First-principles data

We ran GGA-PBEsol on GaScO3 (space group R32) (remark: doubtful) and found that its hole mass (harmonic mean over directions) is 1.408 m_e.

We ran GGA-PBEsol on LaSc2BiO6 (space group Pmm2) (remark: doubtful) and found that its hole mass (harmonic mean over directions) is 1.895 m_e.

We ran rev-vdW-DF2 on a two-dimensional (2D) nanosheet of PbSiCSn (space group Pmm2) (1 layer) and found that its density of states within about 0.2 eV of the Fermi level is 0.247 states/eV per atom.

When Sb2BiBrI2 (space group P21) is calculated with PET-MAD-S 1.6+D3(BJ) (machine-learned potential) (remark: doubtful: it relaxed to a cell whose proportions differ from the given one's by over 8%), the bulk modulus is 23 GPa.

When an AgCuNiSn(110) slab (space group F-43m) (4.4 Å film) is calculated with GGA-PBE, the mean distance to the nearest neighbour is 2.620 Å, the distance between the film's outermost nuclei is 2.925 Å and the shortest distance between two atoms is 2.587 Å.

We ran GGA-PBEsol on a CrTiHfN3(110) slab (space group I4mm) (6.5 Å film) and found that its mean distance to the nearest neighbour is 2.034 Å, its distance between the film's outermost nuclei is 4.509 Å and its shortest distance between two atoms is 1.953 Å.

We ran EAM (force field) on NiCu2Al (space group F-43m) and found that its shear modulus (Hill average) is 28.17 GPa, its Young's modulus (Hill average) is 77.86 GPa, its elastic constant C11 is 115.9 GPa, its elastic constant C12 is 106.7 GPa, its elastic constant C44 is 73.27 GPa and its Poisson's ratio (Hill average) is 0.382.

When the point defect As_Se in InGaSSe (space group R3m) (1 in 7) is calculated with MACE-MPA-0+D3(BJ) (machine-learned potential), the substitution energy is 1.5 eV.

When PtNiSi2 (space group Pmc21) is calculated with r²SCAN, the volume is 13 Å³/atom.

We ran GGA-PBEsol on a CsCl-type RhIn(110) slab (13.5 Å film) and found that its work function is 4.7 eV.

When the point defect Ge_Al in NiAl2 (space group P-3m1) (1 in 18) is calculated with PET-OMAD-S (machine-learned potential), the substitution energy is 0.3 eV.

When ScAlN2 (space group Cm) is calculated with rev-vdW-DF2, the calculated smallest direct gap is 1.705 eV.

We ran r²SCAN on the (100) surface of TiMoSi2 (space group Pmn21) (4.0 Å film) and found that its density of states within about 0.2 eV of the Fermi level is 0.768 states/eV per atom.

When the point defect Al_Zn in stannite-type CuZn2GaS4 (1 in 8) is calculated with r²SCAN, the calculated widest gap near the Fermi level is 1.651 eV and the calculated gap between filled and empty levels is 0.000 eV.

We ran GGA-PBEsol on the point defect Zn_In in indium fluoride (space group R-3c) (1 in 8) and found that its net spin moment of the cell is 1 μB and its largest spin moment on one atom is 0.216 μB.

When Ti5Nb2N7 (space group C2/m) is calculated with GGA-PBE, the density of states within about 0.4 eV of the Fermi level is 0.441 states/eV per atom.